First-principles data

RuZn7 (Fm-3m), -1% uniaxial strain along [001]; GGA-PBEsol; mean atomic volume: 13.5 Å³/atom
Mo2Co3Si (P63/mmc); r²SCAN (remark: doubtful: two programs disagree under PBEsol); average DOS within approximately ±0.4 eV of the Fermi level: 1.076 states/eV per atom
FePt2Ni (P4/mmm), -0.75% biaxial strain in the (001) plane; rMS-RPBEl; computed bandgap energy: 0.00 eV
MgTaCo2 (Fm-3m); LDA; computed bandgap energy: 0.00 eV